First-principles data

PbSn (F-43m), neutral Sn vacancy, 32-atom cell, Pb-rich by RPBE → formation energy 1.3 eV
W$_{5}$Ge$_{3}$ (P6$_{3}$/mcm, hexagonal), neutral tungsten vacancy (8-fold site), Ge-rich limit, 32-atom supercell by DFT (LDA) (remark: doubtful: it includes the strain energy of another functional's geometry) → formation energy -0.8 eV
GaN (P63mc), neutral Ga vacancy, under +4.5% of biaxial strain in the (0001) plane, 36-atom cell, N-rich by PET-OMat-S (machine-learned potential) → formation energy 5.9 eV
zirconium triselenide (P2$_{1}$/m, monoclinic), neutral zirconium vacancy, Zr-rich limit, 32-atom supercell by SevenNet-0 (machine-learned potential) (remark: doubtful: it includes the strain energy of another functional's geometry) → formation energy 5.3 eV
Ba$_{2}$LaTaO$_{6}$ (R$\bar{3}$, rhombohedral), neutral lithium in an interstitial position, 30-atom simulation cell, with respect to the elemental phases by DFT-PBEsol (remark: doubtful: it includes the strain energy of another functional's geometry) → formation energy 1.5 eV
Ag6AlSn (Pmm2), neutral Ag vacancy (site 3 of 4), 32-atom cell, from the pure elements by DFT-PBE (remark: doubtful) → formation energy 0.6 eV
CuAl7 (C2/m), neutral Cu-on-Al antisite (site 2 of 4), 32-atom cell, Al-rich by optB88-vdW (remark: doubtful: it includes the strain energy of another functional's geometry) → formation energy -0.1 eV
ordered W$_{0.5}$Mo$_{0.5}$Si$_{2}$ (Cmmm, orthorhombic), neutral antisite silicon on the molybdenum sublattice, 48-atom simulation cell, with respect to the elemental phases by PET-OMat-S (machine-learned potential) → formation energy 4.9 eV